crystal & symmetry & system & functional & remark & result & observed \\
\hline
CaGa2S2Te2 & C2 & - & DFT (LDA) & without LO-TO splitting & highest zone-center phonon 361 cm⁻¹ & - \\
WRhO$_{4}$ & Cmmm, #65 & keeping the WCrO$_{4}$ lattice & MGGAC & - & density of states within about 0.4 eV of the Fermi level 0.156 states/eV per atom & - \\
Rb4AuCl3 & Pm-3m & - & hybrid DFT (HSE06) & - & formation energy -1.57 eV per atom & - \\
CsRbLi$_{4}$Cl$_{6}$ & C2/m, #12 & - & DFT (r2SCAN) & without LO-TO splitting & highest zone-center phonon 364 cm⁻¹ & - \\
Mg$_{2}$PbS$_{3}$ & P$\bar{3}$m1, #164 & - & DFT-PBEsol & - & elastic Debye temperature 352.8 K & - \\
FeMn$_{4}$ & I4/m, #87 & 8 GPa & DFT (r2SCAN) & - & volume 12.0 Å³ per atom & - \\
Ga$_{2}$AlB$_{2}$P$_{5}$ & R3m, #160 & - & DFT (r2SCAN) & - & electron effective mass 0.41 electron masses & - \\
Hf$_{2}$SSe$_{2}$Te & P3m1, #156 & +0.75% strain applied along the [11$\bar{2}$0] axis & HSE06+D3(BJ) & - & theoretical band gap 0.00 eV & - \\
HfZrRh2Sb2 & R3m & - & PET-MAD-S 1.6+D3(BJ) (machine-learned potential) & without LO-TO splitting & highest zone-center phonon 216 cm⁻¹ & - \\
HfZr$_{3}$CN$_{2}$ & Imm2, #44 & keeping the HfNb$_{3}$CN$_{2}$ lattice & hybrid DFT (HSE06) & - & density of states within about 0.2 eV of the Fermi level 0.492 states/eV per atom & - \\
Ga$_{3}$Sb$_{3}$Te$_{4}$Se$_{2}$ & P$\bar{1}$, #2 & - & DFT (LDA) & - & volume 26.4 Å³ per atom & - \\
γ-TeO$_{2}$ & - & - & HSE06+BSE & - & refractive index at 589 nm with excitons 2.413 & TeO2 (P41212): refractive index = 2.26 (at 633 nm) \\